First-principles data

Q: What does PET-MAD-S 1.6 (machine-learned potential) give for NaSnIBr2 (P4/mmm)?
A: The energy of formation is -1.0 eV/atom.

Task: estimate the PET-OMat-S (machine-learned potential) result for disodium sulfide (P6₃/mmc).
Answer: energy of formation -1.0 eV/atom
As measured, Na2S (Fm-3m) has a formation enthalpy of -89.8 kcal/mol (291 K).

Q: What does GGA-PBEsol give for PbSnTi2O6 (P4/mmm)?
A: The energy of formation is -2.4 eV/atom.

Q: What does PET-OMAD-S (machine-learned potential) give for PtGeSeTe (P4/mmm)?
A: The energy of formation is -0.1 eV/atom.

Task: estimate the r²SCAN result for Pb₂HfTiO₆ (Fm3̄m).
Answer: energy of formation -2.7 eV/atom

Task: estimate the LAK result for SiGe₃ (P4̄m2).
Answer: energy of formation 0.0 eV/atom

Task: estimate the r²SCAN result for HfNb₂N₃ (P2/m).
Answer: energy of formation -1.4 eV/atom

Q: What does PBE+U give for Ba₃Rh₂MnO₉ (P6₃/mmc)?
A: The energy of formation is -2.2 eV/atom.

Task: estimate the GGA-PBE result for LiAgTaNbO6 (R3).
Answer: energy of formation -2.3 eV/atom

Q: What does GGA-PBE give for Mg₂AgSn₂ (I4₁/amd)?
A: The energy of formation is -0.1 eV/atom.

Q: What does MACE-MPA-0 (machine-learned potential) give for a 2D sheet of Ta₂W₂S₄Te₃Se?
A: The energy of formation is -0.6 eV/atom.

Task: estimate the PET-MAD-S 1.6 (machine-learned potential) result for a 2D sheet of WHfTe₄.
Answer: energy of formation -0.4 eV/atom